SevenNet-l3i5 (machine-learned potential) predicts that RuIr2NbO8 (space group Imm2) has a Hill shear modulus of 65.39 GPa, a Young's modulus E in the Hill approximation of 179.4 GPa, an isotropic Poisson ratio (VRH) of 0.372, a longitudinal wave velocity of the polycrystalline aggregate of 6.080 km/s, a transverse sound velocity v_t of the polycrystalline aggregate of 2.745 km/s and a Debye temperature Θ_D from the average sound velocity of 411.1 K. DFT (LDA) gives ordered Ge1.5Si1.5N4 (space group Pm) (+0.75% biaxial strain parallel to (001)) a hole eff. mass (directional harmonic avg.) of 1.111 m_e. PET-MAD-S 1.6 (machine-learned potential) gives ordered GaP0.2As0.6Sb0.2 (space group Cm) an atomic volume of 23.4 Å^3/atom. PET-OMat-S (machine-learned potential) predicts that CuZn2InSe4 (space group I-42m) has an atomic volume of 24.5 Å^3/atom. Measurements on InGaO3 (β-Ga2O3 type, C2/m) find a band gap of 3.3 eV (approximate). PBE+D3(BJ) predicts that InGaO3 (space group Cm) has a calculated minimum direct band gap of 0.979 eV. AM05 predicts that ordered Mg0.75Zn0.25O (space group R-3m) has a calculated band gap of 3.04 eV. DFT-PBEsol gives YAl2N3 (space group Cmc2_1) (uniaxial [010] strain of +1%) an atomic volume of 12.4 Å^3/atom. LAK predicts that B2Al5P2As5 (space group R3m) has a calculated band gap of 0.90 eV. DFT-PBE predicts that HfSnO4 (space group P-4m2) (remark: doubtful: the cell is unstable against strain in DFT) has a C11 of 284.0 GPa, a C12 of 228.5 GPa, a C13 of 63.07 GPa, a C33 of 220.4 GPa and a C44 of -229.0 GPa. SevenNet-l3i5+D3(BJ) (machine-learned potential) gives HfSn2SiO8 (space group Cmm2) (uniaxial [010] strain of -2.25%) an atomic volume of 11.0 Å^3/atom. DFT-PBE gives ZrTi2Pb2Sn2 (space group Fmmm) a mean density of states in a window of roughly ±0.2 eV centred on E_F of 0.810 states/eV per atom. DFT-PBE predicts that YSc3GaN5 (space group R3m) has a C13 of 86.82 GPa, a C33 of 386.5 GPa, a C44 of 93.63 GPa, an isotropic Poisson ratio (VRH) of 0.270, a longitudinal wave velocity of the polycrystalline aggregate of 7.929 km/s and a transverse sound velocity v_t of the polycrystalline aggregate of 4.451 km/s.